DFT results

| crystal | system | method | remark | adsorption energy before reaction (negative if bound) [eV] |
|---|---|---|---|---|
| mono-Br-terminated Si(100)-(2×1) (one Br bonded to each dimer atom) | etch step (*Si)2SiBr2 + HBr(g) → (*Si)SiBr3 + *SiH (HBr breaking the Si-Si back bond; once the site has reacted with 1 Br2), 1.18 nm² surface cell | RPBE//r2SCAN+rVV10 | not checked against measurements; includes the strain of a crowded layer; one ligand starts as a bridge to another atom | 0.09 |
| Ge(111) capped by a monolayer of H, one on each topmost Ge | etch step (*Ge)3Ge(NH2) + HCl(g) → (*Ge)2GeCl(NH2) + *GeH (HCl breaking the Ge-Ge back bond), 1.25 nm² surface cell | rev-vdW-DF2//r2SCAN+rVV10 | not checked against measurements; a proton is already shared or passed in the adsorbed state | -0.67 |